Task: estimate the OFR2 result for Sc₂OsPd (P4/mmm, #123).
Answer: volume 17 Å^3/atom

Q: What does PET-OMat-S (machine-learned potential) give for TiZrBi (P4/nmm, #129)?
A: The volume is 23 Å^3/atom.

Task: estimate the PET-OMat-S (machine-learned potential) result for RuPd₃Ni₂Si₃ (Amm2, #38).
Answer: volume 13 Å^3/atom

Task: estimate the MACE-MPA-0 (machine-learned potential) result for KScSiSe₂S₂ (P2₁, #4).
Answer: volume 26 Å^3/atom

Task: estimate the PBEsol result for La₂Cu₃Sn₆ (I4mm, #107).
Answer: volume 23 Å^3/atom

Q: What does r²SCAN give for UPt₂Al₃ (P6/mmm, #191) (remark: not the ground state; doubtful)?
A: The volume is 18 Å^3/atom.

Task: estimate the HSE06+D3 result for C₆H₃Cl₃ (C2/c, #15) (under biaxial strain of -1.6% in the (001) plane).
Answer: volume 15 Å^3/atom

Q: What does HSE06 give for LaSeH (P6̄m2, #187)?
A: The volume is 20 Å^3/atom.